crystal	symmetry	functional	volume per atom [Å^3/atom]
LaAg₂Al₂	I4/mmm, No. 139	HSEsol	21.0